Compound, Symmetry, Case, Theory, Remark, Result
rhombohedral barium bismuth hafnium oxide (BaBi2HfO6), R3, [0001]–[1-100] shear strain: +2.25%, DFT (r2SCAN), doubtful, hole conductivity effective mass (directional harmonic mean) 2.046 m_0
HfWO5, C2/m, +1% uniaxial strain along [001], DFT (PBEsol), -, "hole conductivity effective mass (directional harmonic mean) 2.144 m_0; ΔE vs. the undeformed cell 0.573 meV/atom; uniaxial stress (+ tensile, − compressive) 1.377 GPa"